| Compound | Symmetry | Case | Theory | Remark | Result |
|---|---|---|---|---|---|
| HCl-mediated Si–N bond cleavage in the Si(NH2)2(OH)-NHSiH3 cluster model of SiN_x in water | - | 3 further explicit waters, etchant at 1 mol/L, its parts already together, associative path | ωB97M-V/SMD//B3LYP-D4 | this method missed its lab check | G(reactant complex) − G(separated reactants) at 25 °C -34.0 kJ mol⁻¹; free energy of TS1 with respect to the isolated reactants at 25 °C (Si–O formation with 3 H transfers) 27.6 kJ mol⁻¹; relative Gibbs energy of intermediate 1 (adduct, 25 °C, separated reactants = 0) -84.9 kJ mol⁻¹; G_rel of the 2nd TS (3 H transfers, T = 25 °C, zero at isolated reactants) 6.3 kJ mol⁻¹; free energy of intermediate 2 (an adduct) with respect to the isolated reactants at 25 °C -53.3 kJ mol⁻¹; Gibbs free energy of TS3 (Si-Cl bond formation) relative to the separated reactants at 25 °C 18.1 kJ mol⁻¹ |
| amorphous In-Ga-Zn oxide (In:Ga:Zn = 3:1:1) | - | O atom (bonded to 3 In and 1 Zn; to 3 In without the defect; 2.22 Å from the defect) at an O vacancy holding one H (charge +1; as H on metal; the missing O was bonded to 1 In and 3 Zn; nearest metals Zn at 2.0 Å, Zn at 2.1 Å, Zn at 2.4 Å, In at 2.5 Å and In at 3.0 Å) | DFT-r2SCAN | not checked against measurements; a learned potential made the glass; without the cell's charged background, about 0.2 eV higher per unit of positive charge; with the core hole its sign may differ | initial-state O 1s core-level shift (CLS) from the mean O binding energy in the defect-free film 0.50 eV; O 1s BE shift (initial state only, same atom, defective minus pristine) 0.47 eV |
| amorphous InGaZnO4 (cooled at 270 K/ps) | - | Zn atom (bonded to 4 O; 3.15 Å from the defect) (the higher in shift of 2 such) at interstitial H (charge +1; as a hydroxyl; nearest metals Ga at 2.4 Å, Zn at 2.4 Å, Zn at 2.6 Å, Zn at 2.9 Å and Zn at 3.2 Å) | DFT-r2SCAN | not checked against measurements; a learned potential made the glass; without the cell's charged background, about 0.2 eV higher per unit of positive charge; with the core hole its sign may differ | initial-state Zn 1s core-level shift (CLS) from the mean Zn binding energy in the defect-free film -0.10 eV; Zn 1s BE shift (initial state only, same atom, defective minus pristine) 0.04 eV |
| amorphous Si3N4 surface with 4.3 NH2 nm⁻² and 4.3 NH nm⁻² | - | reaction Mo(NMe2)4 → MoC8H24N4* (in which the surface's N-Si bond parts; Mo(NMe2)4 = tetrakis(dimethylamido)molybdenum), 1.16 nm² cell, gas at 10 Pa | transition-state theory on r²SCAN+rVV10 | this method missed its lab check on sticking probabilities; a structure isn't fully relaxed; its edge-sharing tetrahedra may be unusually reactive; one patch of a glass that a learned potential made; other bonds change too; the adsorbed and transition states count from slightly different forms of the surface; the slab has a lower form; with estimated vibrations | log10 of the net turnover frequency in s⁻¹ at 150 °C, neglecting competing reactions -10.6; log10 of the net turnover frequency in s⁻¹ at 250 °C, neglecting competing reactions -9.1; log10 of the net turnover frequency in s⁻¹ at 350 °C, neglecting competing reactions -8.1; log10 of the net turnover frequency in s⁻¹ at 450 °C, neglecting competing reactions -7.4 |
| non-crystalline Ga-Zn oxide of metal composition Ga:Zn = 5:1 | - | O atom (bonded to 2 Ga and 1 Zn; 3.28 Å from the defect) at an O vacancy (charge +2; the missing O was bonded to 3 Ga; nearest metals Ga at 2.3 Å, Ga at 2.3 Å, Ga at 2.6 Å, Ga at 2.8 Å and Ga at 3.5 Å) | DFT-r2SCAN | such values missed their lab check; a learned potential made the glass | C_Q(¹⁷O) 4.90 MHz; ηQ 0.20 |
| GaP | F-43m | coherent twin boundary on (111), a rotation twin, under 3% tensile strain along the plane's normal, counting the work against that constant stress, repeated every 36 Å | HSE06 on r²SCAN geometries | not checked against measurements | calculated bandgap narrowing 0.016 eV; valence band maximum relative to that of the perfect crystal 0.011 eV; ΔEc relative to the perfect crystal (positive = higher in energy) -0.005 eV; calculated energy gap Eg of the pristine crystal (no fault) 2.198 eV |
| As substituting for one Al atom in the outermost atomic layer of Al-terminated Al3Ta(110) | - | - | rev-vdW-DF2 | - | height of As relative to the top atomic plane of the clean surface 0.11 angstrom; off-site displacement of As 0.11 angstrom; shortest d(As–Al) 2.72 angstrom; shortest d(As–Ta) 2.90 angstrom; Bader effective charge of As -1.29 e; max. host atom displacement 0.04 angstrom |
| [Ca(HPO4)(H2O)7](aq) | - | dodecahedral, singlet, ligand bound by 1 phosphoryl O, protonated at phosphoryl O; ligand, in any protonation state: phosphate | ωB97M-V/SMD//B3LYP-D4 with no outer waters | - | Ca IAO atomic charge 1.75 e; IAO charge on the HPO4 ligand -1.67 e; average IAO charge per water ligand -0.01 e; partial charge on the most positive H atom from intrinsic atomic orbital analysis 0.425 e |
| the reaction H2* → 2 H* on Hf/N-terminated HfN(100) | - | - | r²SCAN+rVV10//rev-vdW-DF2 | not checked against measurements; the program warned about an electronic state | ΔE_rxn (species adsorbed separately) -0.92 eV |
| reaction Co(CH2CHCH)* → Co* + CH2CHCH* on Si-terminated CoSi2(111) | - | - | harmonic transition-state theory on rev-vdW-DF2 | this method missed its lab check on barriers; the barrier may be too low, as DFT didn't follow the whole path | log₁₀ of the forward rate constant kf (s⁻¹) at 200 °C 5.7; log₁₀ of the forward rate constant kf (s⁻¹) at 300 °C 7.0; log₁₀ of the forward rate constant kf (s⁻¹) at 400 °C 7.9; common logarithm of the rate constant of the back reaction in s⁻¹ per site, at 300 °C and unit coverages 7.7 |
| the reaction SiHF3* → SiF3* + H* on Mo(321) | - | - | RPBE//rev-vdW-DF2 | not checked against measurements | ΔE_rxn (species adsorbed separately) -1.52 eV |
| the reaction AlH(CH3)Cl* → Al(CH3)Cl* + H* on Al-terminated θ-CuAl2(001) | - | - | RPBE//rev-vdW-DF2 | this method puts whole depositions too far uphill | ΔE_rxn (species adsorbed separately) 0.19 eV |